DFT results

| formula | theory | remark | result |
|---|---|---|---|
| Ag2ZnSiS4(010) [Pc] on Si(111) [Fd-3m] | r²SCAN+rVV10 with HSE06 band edges | - | valence band step from Si to Ag2ZnSiS4 -1.57 eV; conduction band step from Si to Ag2ZnSiS4 0.292 eV |
| SrSe(100) [Fm-3m] on LaVO4(001) [P21/c] | r²SCAN+rVV10 with HSE06 band edges | - | valence band step from LaVO4 to SrSe 3.25 eV; conduction band step from LaVO4 to SrSe 1.07 eV |
| Ia-3 Ho2O3(110) on F-43m BN(110) | r²SCAN+rVV10 with HSE06 band edges | 4f levels left out | valence band step from BN to Ho2O3 -1.17 eV; conduction band step from BN to Ho2O3 -1.42 eV |
| SnTe(110) [Fm-3m] on InSb(110) [F-43m] | r²SCAN+rVV10 with HSE06 band edges | - | valence band step from InSb to SnTe 0.156 eV |
| CaS(100) [Fm-3m] on BaTe(100) [Fm-3m] | r²SCAN+rVV10 with HSE06 band edges | - | valence band step from BaTe to CaS -0.844 eV; conduction band step from BaTe to CaS 0.508 eV |
| BeO(10-10) [P63mc] on YAlO3(110) [Pnma] | r²SCAN+rVV10 with HSE06 band edges | - | valence band step from YAlO3 to BeO 0.771 eV; conduction band step from YAlO3 to BeO 3.01 eV |
| Li2Se(111) [Fm-3m] on SiO2(110) [I-42d] | r²SCAN+rVV10 with HSE06 band edges | - | valence band step from SiO2 to Li2Se 3.59 eV; conduction band step from SiO2 to Li2Se -0.557 eV |
| PrScO3(100) [Pnma] on YScO3(001) [Pnma] | r²SCAN+rVV10 with HSE06 band edges | 4f levels left out | valence band step from YScO3 to PrScO3 -0.322 eV; conduction band step from YScO3 to PrScO3 -0.559 eV |